[SevenNet-0 (machine-learned potential)] trigonal Zr6N (P-31m), +1% strain applied along the [11-20] axis: average volume per atom = 21.3 A^3/atom
[DFT (PBEsol)] tetragonal RbIF (I4/mmm): average volume per atom = 29.7 A^3/atom